Simulation summary

At the PBEsol level, orthorhombic Nb1 O4 Ru1(100) [Cmmm] (slab thickness = 9.7 Å) shows a work function of 4.76 eV.